Computed values

When Sc(Hf)–W(Hf) in monoclinic hafnium dioxide (charge 0, spin 1/2, about C1 symmetry, nucleus: Sc with 7 O at 2.05 to 2.31 Å, part of the defect, 3.26 Å from the atom with the most spin) is calculated with PBEsol on HSE06 geometries (remark: transition-metal guests' couplings missed their lab check), the isotropic ⁴⁵Sc hyperfine coupling constant A_iso is 10.4 MHz and the anisotropic hyperfine constant b of ⁴⁵Sc (A∥ = a + 2b) is 1.08 MHz.
When As(Si)–Sc(Si) in 4H-silicon carbide in P6₃mc, hexagonal (4H polytype, charge +1, spin 1/2, on the hexagonal site of Si and the quasi-cubic site of Si, about Cs symmetry, nucleus: Sc with 5 C at 2.09 to 2.89 Å, part of the defect, 2.16 Å from the atom with the most spin) is calculated with HSE06 (remark: transition-metal guests' couplings missed their lab check), the isotropic ⁴⁵Sc hyperfine coupling constant A_iso is 66.0 MHz and the anisotropic hyperfine constant b of ⁴⁵Sc (A∥ = a + 2b) is 32.1 MHz.